When the first transition state in the aqueous cleavage of the Si-Si bond of Si(SiH3)(OH)2-SiH3 (a cluster model of silicon) by water (helped by NH3) (3 further explicit waters, etchant at 1 mol/L, associative path; at this point: Si-O forms and H transfer) is calculated with ωB97M-V/SMD//B3LYP-D4, the Wiberg bond index of the Si–Si bond to the leaving group is 0.92, the IAO partial charge of the central Si is 1.06 e, the leaving Si atom charge (IAO) is 0.32 e and the Wiberg index of the developing Si···O bond is 0.31.
We ran PBEsol ΔSCF on r2SCAN+rVV10 geometries on an N atom (bonded to 2 H and C, and to Si of the surface) of intact adsorbed aniline on dehydrated amorphous SiO<sub>2</sub> surface exposing strained silicon atoms and bearing 1.4 free OH groups per square nanometer (adsorption density 0.69 nm⁻²) (remark: its lab check passed, but had no case like this; one small patch, and a learned potential made the glass; the surface is metastable, as it has a lower form) and found that its N 1s BE (vs. E<sub>vac</sub> of the adsorbate-free surface, one-point calibration to experiment) is 407.57 eV.
We ran HSE06 (partly with r2SCAN force constants) + T-matrix and Boltzmann transport on the Cr<sub>Be</sub> defect in wurtzite beryllium oxide [P6<sub>3</sub>mc] (orientation-averaged, defect charge -1, spin moment 5 μ<sub>B</sub>, concentration 1·10²⁰ cm⁻³, neglecting scattering by free electrons and holes) (remark: the same calculation in r2SCAN missed its lab check on dopants that give free carriers; leaves out scattering by the defect's spin or reorientation) and found that its κ<sub>L</sub> (300 K, defect mass perturbation only) is 207 W/mK.
We ran transition-state theory on rev-vdW-DF2//r2SCAN+rVV10 on the reaction O-H* + HfCp(OMe)3 → O-Hf(OMe)3* + CpH (HfCp(OMe)3 = (cyclopentadienyl)trimethoxohafnium) on amorphous HfO<sub>2</sub> with 6.7 OH/nm² (10 Pa gas pressure, 1.19 nm² cell) (remark: this method missed its lab check on sticking probabilities; one patch of a glass that a learned potential made; with estimated vibrations) and found that its lg(k/s⁻¹) for the reaction starting from the adsorbed state, 250 °C is 4.9.
When diffusion of the interstitial H along the Σ5 (310)[001] symmetric tilt grain boundary in diamond-cubic Si (in the -1 charge state) is calculated with r²SCAN (remark: not checked against measurements; no finite-size charge correction), the migration barrier along [001] is 0.52 eV, the migration barrier along [1-30] is 0.88 eV and the excess migration barrier over bulk for the easiest direction is 0.11 eV.
When tungsten carbide [P-6m2] is calculated with r²SCAN (remark: not checked against measurements), the bulk ballistic conductance per unit area along [1-100] at 300 K is 0.264 ×10¹⁵ S/m².
When a freestanding 1.23 nm thick membrane with (111) surface orientation, made of cobalt disilicide [Fm-3m] (12-atomic-layer slab, both surfaces Si-terminated, unrelaxed spacing of 0.77 Å to the subsurface Co layer, ordered O adlayer (8.2 atoms/nm²) on the top surface, T = 300 K, transport along [10-1]) is calculated with RPBE on rescaled r2SCAN geometries (remark: not checked against measurements), the width-normalised ballistic conductance for a chemical potential shift of -0.2 eV is 12.3 G₀/nm, the width-normalised ballistic conductance for a chemical potential shift of -0.1 eV is 12.1 G₀/nm, the width-normalised ballistic conductance for a chemical potential shift of +0.1 eV is 11.7 G₀/nm and the width-normalised ballistic conductance for a chemical potential shift of +0.2 eV is 10.7 G₀/nm.
We ran LAK on r2SCAN geometries on an O atom (neighbours Ga at 1.83 Å (which has 4 O), Zn at 2.00 Å (5 O), In at 2.12 Å (4 O); 2.41 Å from the defect) at an O vacancy holding one H (charge 0; as H on metal; the missing O was bonded to 1 In and 2 Ga; nearest metals Ga at 1.7 Å, In at 2.3 Å, Ga at 2.5 Å, Ga at 3.5 Å and Zn at 3.6 Å) in low-density amorphous structure of InGaZnO<sub>4</sub> at 5.53 grams per cubic centimetre (remark: a learned potential made the glass; it may ionize in a larger cell; this form is never the stable one in HSE06) and found that its local s spin magnetization inside the PAW sphere is 0.006 electrons and its spin-up minus spin-down p occupancy of the atom's PAW sphere is 0.055 electrons.
We ran rev-vdW-DF2//r2SCAN+rVV10 on the reaction Ti(acac)3* + F* + Hacac(g) → Ti(acac)4* + HF(g) at a top Ti atom (originally bonded to 4 O and 2 F) on anatase TiO<sub>2</sub>(101) covered with 10.3 F per nm² (periodic surface cell, 1.16 nm² in area) (remark: not checked against measurements; a state may be metastable; crowded by its periodic images) and found that its reaction energy for uptake of the ligand is 0.68 eV.
When the reaction RuO4 → RuO4* (between the inhibitors) at a full inhibitor layer of benzotriazole (bound by benzotriazole → C6H4N3* + ½ H2; 5.0 per nm²) on bare TiN(100) (1.78 nm² cell) is calculated with rev-vdW-DF2//r2SCAN+rVV10 (remark: not checked against measurements; the top may be a constrained point on the way into the layer), the TS energy relative to separated reactants is 2.47 eV.
When the wet-etch step in which aqueous H<sub>2</sub>PO<sub>4</sub>⁻ breaks the Ga-N bond of the GaN cluster model Ga(OH)<sub>2</sub>(H<sub>2</sub>O)-NHGa(OH)<sub>2</sub>(H<sub>2</sub>O) (microsolvated by 3 extra waters, 1 mol/L etchant, metal binds the entering ligand first) is calculated with r2SCAN-D4/SMD//B3LYP-D4 (remark: this method missed its lab check; includes the metal's uptake of water; the metal may hold too few waters; forms with a further bridge, which can be much lower, were left out), the reactant-complex free energy at 25 °C, referenced to the free reactants is -26.8 kJ mol⁻¹, the first transition-state free energy referenced to the reactants at infinite separation (gallium–oxygen bond formation, 25 °C) is 0.6 kJ mol⁻¹, the Gibbs free energy of the intermediate (bond intact, new non-water ligand on the metal) relative to the separated reactants at 25 °C is -47.9 kJ mol⁻¹, the G(TS2) − G(separated reactants) for the Ga–N bond-breaking step at 25 °C is 6.9 kJ mol⁻¹ and the free energy of the product complex with respect to the isolated reactants at 25 °C is -48.5 kJ mol⁻¹.
Measurements on Ta (Im-3m) at ambient pressure find a = 3.296 Å (polycrystal, 298 K). We ran PBEsol on Ta [Im-3m] (under a constant hydrostatic pressure of 4 GPa) and found that its lattice parameter a is 3.260 angstrom.
When a vacancy of C next to interstitial H in 3C-SiC [F-43m] (3C polytype, charge 0, spin 1/2, about C2v symmetry, nucleus: Si with 4 C at 1.89 Å, 3.01 Å from the atom with the most spin, mean of 2 alike) is calculated with DD-PBE0 on HSE06 geometries, the spin-up minus spin-down electron count in the atom's Voronoi cell is 0.017 electrons.
We ran r2SCAN-D4//ωB97X-D3(BJ) on the gas-phase dissociation CFI3 → CI3 + F (remark: not checked against measurements) and found that its energy required to break the bond at T = 0 K is 4.11 eV.
When a vacancy of N in BN [F-43m] (in its lowest form at each charge) is calculated with HSE06 (remark: not checked against measurements), the defect level E(0/-1) − E<sub>v</sub>, hydrostatic strain with ΔV/V₀ = -1.5% is 4.682 eV, the defect level E(0/-1) − E<sub>v</sub>, hydrostatic strain with ΔV/V₀ = +1.5% is 4.669 eV, the defect level (0/-1) above E<sub>v</sub> with -2% biaxial strain in the (001) plane, in the energetically preferred orientation is 4.264 eV, the CTL (0/-1) from the valence band edge at -1% strain, [110] uniaxial loading, most favourable orientation is 4.551 eV and the CTL (0/-1) from the valence band edge at +1% strain, [110] uniaxial loading, most favourable orientation is 4.589 eV.
We ran rev-vdW-DF2 on Al/Sc-terminated Al<sub>3</sub>Sc(111) with one Al atom 2.5 Å below the surface replaced by F (F moves off-site on relaxation) and found that its height of the fluorine atom over the uppermost atoms of the pristine surface is -1.46 angstrom, its F displacement from the ideal lattice site is 1.39 angstrom, its F–Al nearest-neighbour distance is 1.99 angstrom, its F–Sc nearest-neighbour distance is 2.21 angstrom, its F Bader charge is -0.96 e and its maximal displacement magnitude among host atoms is 0.39 angstrom.
When the (Al<sub>Ga</sub>–V<sub>Ga</sub>) defect complex in wurtzite gallium nitride [P6<sub>3</sub>mc] (charge -3, atom: Ga with 4 N at 1.85 to 1.99 Å, 3.1 Å from the defect) is calculated with r²SCAN, the ground-state Bader charge of Ga is 1.61 e and the change in Ga Bader charge relative to the perfect crystal is 0.00 e.
When the elementary step Ru(CH<sub>3</sub>)* + * → Ru* + CH<sub>3</sub>* on Ru(0001) is calculated with RPBE//rev-vdW-DF2, the E<sub>TS</sub> − E<sub>IS</sub>, with the adsorbed reactant as initial state is 0.86 eV.
When an ordered monolayer of the carboxylic acid C7H6O2 (R-COOH → RCOO* + ½ H2, R = phenyl) on adsorbate-free Cu(100) surface (3.94 molecules/nm², 2 per cell) is calculated with BEEF-vdW on rev-vdW-DF2 geometries (remark: this kind of calculation missed its lab check; such changes were mostly too negative), the work function shift relative to the uncoated surface is -0.94 eV.
We ran r2SCAN-D4/SMD//B3LYP-D4 on the aqueous reaction H3PO4 + Ga(OH)2(NHGa(OH)2(H2O))(H2O) → P(O)(OH)2(OGa(OH)2(H2O)) + Ga(OH)2(NH2)(H2O) (undissociated molecules at 1 mol/L in pure water, no explicit solvent) (remark: checked against only a few measurements) and found that its reaction Gibbs energy Δ<sub>r</sub>G at 25 °C is -45.5 kJ mol⁻¹.
We ran HSE06 (partly with r2SCAN force constants) + T-matrix and Boltzmann transport on the K<sub>C</sub> defect in diamond (carbon) (defect charge +1, spin moment 2 μ<sub>B</sub>, phonon-electron scattering not included) (remark: the same calculation in r2SCAN missed its lab check on dopants that give free carriers; leaves out scattering by the defect's spin or reorientation; rough, as it's largely extrapolated to long waves; from a small supercell, whose images affect the defect strongly; rough, as it relaxed to another structure than r2SCAN's; that move may be an artifact of one k-point) and found that its lattice thermal conductivity at 300 K for a defect concentration of 1 × 10²¹ cm⁻³ is 170 W/mK.
We ran LAK on r2SCAN geometries on an O atom (bonded to 2 In and 2 Zn at 1.89 to 2.19 Å) in In-Zn-O in the amorphous phase (In:Zn at. ratio 2:1) (melt-quench model no. 2, without defects) (remark: such values missed their lab check; a learned potential made the glass) and found that its ¹⁷O C_Q is 2.42 MHz.
When the gas-phase dissociation SnH3(NHMe) → SnH3 + NHMe is calculated with ωB97M-V//ωB97X-D3(BJ) (remark: not checked against measurements), the energy required to break the bond at T = 0 K is 2.78 eV.
We ran HSE06 (relaxed in HSE06) + transition-state theory with r2SCAN prefactors on missing oxygen atom in amorphous In-Ga-Zn oxide with In, Ga and Zn in the atomic ratio 2:3:1 (averaged over sites) (remark: a learned potential made the glass; not checked against measurements) and found that its log₁₀ Γ<sub>v</sub> (Γ<sub>v</sub> in s⁻¹), minimum-barrier vacancy hop, charge +2, T = 100 °C is 4.1, its log₁₀ Γ<sub>v</sub> (Γ<sub>v</sub> in s⁻¹), minimum-barrier vacancy hop, charge +2, T = 250 °C is 6.7 and its log₁₀ Γ<sub>v</sub> (Γ<sub>v</sub> in s⁻¹), minimum-barrier vacancy hop, charge +2, T = 400 °C is 8.0.